{"formula": "AlCu2Ni2", "sg": "I4/mmm, No. 139", "case": "-2% equibiaxial strain in (001)", "xc": "EAM (force field)", "remark": "without LO-TO splitting", "highest zone-center phonon frequency [cm-1]": 283}
{"formula": "BaCo2Si2", "sg": "I4/mmm, No. 139", "xc": "HSE", "remark": "without LO-TO splitting", "highest zone-center phonon frequency [cm-1]": 414}